Simulation summary

When an O atom (bonded to 2 In and 2 Zn at 1.97 to 2.35 Å) in a-InGaZnO<sub>4</sub> cooled at a rate of 270 × 10¹² K/s (non-defective cell, melt-quench realization 4) is calculated with DFT-r2SCAN (remark: such values missed their lab check; a learned potential made the glass), the electric quadrupole coupling constant C_Q of the O-17 nucleus is 2.83 MHz and the quadrupolar asymmetry parameter η<sub>Q</sub> is 0.64.

We ran ωB97M-V//ωB97X-D3(BJ) on the gas-phase dissociative electron attachment e⁻ + MoCp(NO) → Mo(NO) + Cp⁻ (remark: not checked against measurements; a ground state's spin is unsure; spin-contaminated) and found that its thermodynamic threshold (T = 0 K) is 1.85 eV.

We ran r²SCAN+rVV10//rev-vdW-DF2 on *HCN → *CN + *H on NiSi<sub>2</sub>(111) (Si-terminated) (remark: the same calculation in rev-vdW-DF2 missed its lab check) and found that its E<sub>TS</sub> − E<sub>IS</sub>, with the adsorbed reactant as initial state is 0.77 eV and its transition-state energy referenced to the vapor-phase reactant is -0.12 eV.

When SiH<sub>4</sub> on clean α-Al<sub>2</sub>O<sub>3</sub>(0001) (undissociated, 0.73 molecules/nm²) is calculated with r²SCAN+rVV10 (remark: at best metastable, as a reacted form is lower in r2SCAN+rVV10), the adsorbate net charge from Bader analysis is 0.00 e and the vacuum level shift ΔE<sub>vac</sub> due to adsorption is -0.25 eV.

We ran harmonic transition-state theory on RPBE//rev-vdW-DF2 on the loss of one H atom from adsorbed NH<sub>3</sub> to the Ru(0001) surface, leaving NH<sub>2</sub>* and H*, at a NH precoverage of 5.9 per nm² (surface cell area 1.02 nm²) (remark: any barrier to entering the layer is left out) and found that its common logarithm of the reaction probability per surface collision from the gas phase at 300 °C, layer blocking not included is -10.1.

When the reaction [O]* + MoO2Cl2 → Cl* + [O]MoO2Cl* at a full inhibitor layer of acetic acid (bound by AcOH → C2H3O* + O* + ½ H2; 3.9 per nm²) on bare molybdenum(110) (1.54 nm² supercell, gas pressure 10 Pa) is calculated with transition-state theory on optB88-vdW//r²SCAN+rVV10 (remark: not checked against measurements; an unconfirmed saddle; the product can fall back, so it assumes a further step that takes 1 s; with estimated vibrations), the log10 of the net turnover frequency in s⁻¹ at 250 °C, neglecting competing reactions is -4.3, the log10 of the net turnover frequency in s⁻¹ at 400 °C, neglecting competing reactions is -4.1 and the log10 of the net turnover frequency in s⁻¹ at 550 °C, neglecting competing reactions is -5.9.

When EtSH adsorbed on α-cristobalite SiO2(101) with 4.9 F per nm² (undissociated, 0.61 molecules/nm²) is calculated with r²SCAN+rVV10 (remark: not checked against measurements), the adsorption energy E<sub>ads</sub> (negative = exothermic) is -0.38 eV.

We ran DFT-HSE06 on the As<sub>i</sub> defect in cubic cadmium sulphide in F-43m, No. 216 (remark: a lower state may be missing; this method missed its lab check) and found that its charge-state transition level (0/+1) referenced to the VBM is 1.55 eV and its donor ionization energy (0/+1) is 0.55 eV.

We ran r²SCAN ΔSCF on r²SCAN+rVV10 geometries on a surface Ni atom (bonded to 4 Si, and to 2 C of the adsorbate; 0.2 Å above the adsorbate-free surface's top heavy atom) beside intact adsorbed aniline on bare, unpassivated NiSi(010) (space group No. 62, Pnma setting, b shortest) (adsorption density 0.89 nm⁻²) (remark: its lab check passed, but had no case like this; the thin slab distorts; the surface is metastable, as it has a lower form) and found that its Ni 2p3/2 chemical shift referenced to the substrate's own Ni 2p3/2 line is -0.57 eV, its initial-state contribution to the Ni 2p3/2 core-level shift relative to the substrate peak is -0.61 eV and its final-state contribution to the Ni 2p3/2 core-level shift relative to the substrate peak is 0.04 eV.

We ran DFT-r2SCAN on a Zn atom (neighbours O at 1.91, 1.98 and 2.11 Å; nearest metal Ga at 3.05 Å; 2.01 Å from the defect) at an O vacancy (charge +1; the missing O was bonded to 1 Ga and 2 Zn; nearest metals Ga at 1.7 Å, Zn at 2.0 Å, Zn at 2.3 Å, Ga at 3.2 Å and Ga at 3.5 Å) in amorphous gallium zinc oxide with an atomic Ga:Zn ratio of 1:2 (remark: a learned potential made the glass; this form is never the stable one in HSE06) and found that its s-projected atomic spin population (PAW sphere) is 0.027 electrons, its spin-up minus spin-down p occupancy of the atom's PAW sphere is 0.027 electrons and its net spin of d character in the atom's projector augmented-wave sphere is 0.009 electrons.

When the surface reaction RhF(ads) + H(ads) → Rh(ads) + HF(ads) on Rh(111) is calculated with r²SCAN+rVV10//rev-vdW-DF2 (remark: the same calculation in rev-vdW-DF2 missed its lab check; the saddle is only one stage's, and another may be higher; DFT didn't follow the whole path; the slab's lower magnetic state isn't used), the activation barrier from reactants adsorbed at infinite separation is 1.11 eV.

When a Ga atom (bonded to 5 O; to 4 O without the defect; 3.53 Å from the defect) at interstitial H (charge -1; as H on metal; nearest metals Ga at 1.5 Å, Ga at 2.7 Å, Ga at 2.9 Å, Ga at 3.1 Å and Ga at 3.4 Å) in a-Ga<sub>2</sub>O<sub>3</sub> is calculated with HSE06 on r²SCAN geometries (remark: such values missed their lab check; a learned potential made the glass; usually not the lowest form at this charge), the C_Q(⁷¹Ga) is -14.1 MHz.

When one Kr atom in amorphous HfO2 (at one cell's bottleneck, in a ring of 6 Hf and 6 O atoms, centred 0.51 Å from the nearest atom of the undisturbed glass, closest contact Kr to Hf 2.55 Å) is calculated with PBE0-D3(BJ) on r²SCAN+rVV10 geometries (remark: not checked against measurements; a learned potential made the glass; bonds of the glass change; one of the path's saddles is unconfirmed, so the barrier may be too low; a lower path may be missing), the permeation barrier (highest point on the lowest-barrier path through the glass, relative to the free gas) is 6.32 eV and the migration energy E<sub>m</sub> (deepest site to the peak of the lowest-barrier path across the glass) is 4.20 eV.

We ran DFT-r2SCAN on hexagonal zirconium platinum antimonide (Zr<sub>6</sub>PtSb<sub>2</sub>) in P-62m, No. 189 (r2SCAN-optimized geometry) and found that its ρ₀λ product along a (constant mean free path approximation) is 52.4 ×10⁻¹⁶ Ω m², its (ρ₀λ)_c, constant mean free path is 7.69 ×10⁻¹⁶ Ω m² and its ρλ product (constant mean free path, from the direction-averaged conductivity) is 17.8 ×10⁻¹⁶ Ω m².

We ran DD-PBE0 on HSE06 geometries on the (O<sub>N</sub>–Vac<sub>N</sub>) defect complex in sinoite (disilicon dinitride oxide) (charge +1, spin 1/2, about C1 symmetry, nucleus: Si with 1 O at 1.62 Å and 3 N at 1.71 to 1.73 Å, 3.0 Å from the atom with the most spin) (remark: this charge is never the stable one) and found that its Voronoi atomic spin population ρ is 0.007 electrons.

We ran transition-state theory with Eckart tunneling on ωB97M-V//ωB97X-D3(BJ) on the gas-phase oxidative addition Ir(acac)(cod) + NH3 → IrH(acac)(NH2)(cod) (acac: acetylacetonate, cod: 1,5-cyclooctadiene) (remark: this method missed its lab check on rates; may be far slower at low pressure) and found that its log₁₀ of the second-order rate constant (cm³ molecule⁻¹ s⁻¹) in the infinite-pressure limit at 100 °C is -32.6, its log₁₀ of the second-order rate constant (cm³ molecule⁻¹ s⁻¹) in the infinite-pressure limit at 200 °C is -28.6, its log₁₀ of the second-order rate constant (cm³ molecule⁻¹ s⁻¹) in the infinite-pressure limit at 300 °C is -25.9 and its log₁₀ of the second-order rate constant (cm³ molecule⁻¹ s⁻¹) in the infinite-pressure limit at 400 °C is -23.9.

When the reaction Si-Si + HF → Si-F + H-Si of one molecule with one Si-Si bond in H<sub>12</sub>Si<sub>108</sub> model of a-Si:H with 10% H (average of 2 typical bonds) is calculated with r²SCAN on r²SCAN+rVV10 geometries (remark: the same calculation in r2SCAN+rVV10 missed its lab check on reaction energies; a learned potential made the glass; some cells of the glass have a lower form; many such bonds gave no path), the net reaction energy E<sub>rxn</sub> (reference: molecule in vacuum and empty glass matrix, negative values favorable) is -0.03 eV.

When the Σ21 (4-21)[11-2] symmetric tilt grain boundary in fcc Cu is calculated with LAK + Landauer transport (remark: the same calculation in r2SCAN missed its lab check), the AR is 0.108 fΩ m², the average electron reflection coefficient is 11.0 % and the Landauer conductance per unit cross-sectional area is 1.017 ×10¹⁵ S/m².

When aqueous-phase Si–O bond scission by H<sub>3</sub>PO<sub>4</sub> + H<sub>3</sub>O⁺ in the SiO<sub>2</sub> model cluster Si(OSiH<sub>3</sub>)<sub>2</sub>F-OSiH<sub>3</sub> (3 additional explicit water molecules, 1 M preassociated etchant, associative pathway) is calculated with r²SCAN-D4/SMD//B3LYP-D4 (remark: this method missed its lab check; in ωB97M-V/SMD it lies below a neighboring minimum, so is no barrier from that side), the relative free energy of the second transition structure (H transfer) at 25 °C, with the sum of the isolated reactants set to zero is 49.3 kJ mol⁻¹.

When gaseous MoSF⁻ (quintet, anion of: fluorosulfidomolybdenum) is calculated with PBE0-D3(BJ)//ωB97X-D3(BJ) (remark: the singlet is spin-contaminated, so the true gap may differ much; a ground state's spin is unsure), the ΔE(quintet → singlet) excluding zero-point energy is 0.66 eV.

We ran DFT-r2SCAN on an O atom (bonded to 1 In and 2 Ga; 2.96 Å from the defect) at an O vacancy (charge 0; the missing O was bonded to 2 In and 1 Ga; nearest metals In at 1.6 Å, Ga at 1.9 Å, In at 2.0 Å, Ga at 3.2 Å and Ga at 3.2 Å) in non-crystalline In–Ga–Zn oxide with [In]:[Ga]:[Zn] = 1:3:2 (remark: not checked against measurements; a learned potential made the glass; with the core hole its sign may differ) and found that its O 1s XPS binding energy shift (initial-state approximation) referenced to the mean of all O sites in the defect-free film is 0.28 eV and its initial-state O 1s core-level shift (CLS) from the same atom's binding energy in the pristine structure is 0.15 eV.

We ran HSE06 ΔSCF on r²SCAN geometries on interstitial H in HfSiO4 in I41/amd (charge +1, atom: Hf with 8 O at 2.04 to 2.29 Å and 1 H at 2.53 Å, 2.5 Å from the defect) (remark: such values missed their lab check, which had only other elements; the frozen core may make Hf's shifts 10 to 20% too large) and found that its binding-energy shift of the Hf 4f photoemission peak from its position in the defect-free material is 0.48 eV.

When substitutional Cl on the O site in amorphous In-Ga-O (In:Ga = 1:5) (in place of an O atom that had three Ga nearest neighbors at 1.87, 1.91 and 1.92 Å) is calculated with DFT-r2SCAN (remark: a learned potential made the glass; not checked against measurements; one site in one model; in a larger cell the conduction band may take its electrons), the charge-state transition level (−1/+1) under the CBM is -1.13 eV.

We ran r²SCAN+rVV10 on one CH4 molecule in a-SiCN:H with 21 at.% H (modeled as Si<sub>46</sub>N<sub>32</sub>C<sub>26</sub>H<sub>28</sub>) (at one cell's bottleneck, in a ring of 7 Si, 2 C and 5 N atoms, centred 0.42 Å from the nearest atom of the undisturbed glass, closest contact H to Si 1.86 Å, at the transition state) (remark: the glass is a bond-switching model; bonds of the glass change; for the intact gas, which may also react with the glass) and found that its 7th largest harmonic wavenumber of the guest species with the host immobilized is 1380 cm⁻¹, its 8th largest harmonic wavenumber of the guest species with the host immobilized is 1310 cm⁻¹, its 9th largest harmonic wavenumber of the guest species with the host immobilized is 1280 cm⁻¹, its 10th largest harmonic wavenumber of the guest species with the host immobilized is 820 cm⁻¹, its 11th largest harmonic wavenumber of the guest species with the host immobilized is 640 cm⁻¹ and its 12th largest harmonic wavenumber of the guest species with the host immobilized is 460 cm⁻¹.